[r2SCAN] tantalum impurity at a Σ13 (320)/[001] symmetric tilt grain boundary in face-centered cubic copper, Cu-site substitution, solute areal density 4.34 nm⁻²: closest Ta-Cu approach = 2.68 Å, net atomic charge of the Ta solute from Bader analysis = 1.26 e, additional expansion perpendicular to the boundary plane vs. the clean boundary = 0.14 Å